tin tantalum oxide SnTa₄O₁₁ (space group P6₃22); HSE; theoretical minimum direct band gap: 3.34 eV; theoretical Eg^SOC: 3.22 eV